Simulation summary

- TaVNb2N4 (space group Pmm2, #25), 2 + 2 superlattice: DFT-LDA mean distance from V to its 6 nearest neighbours 2.112 Å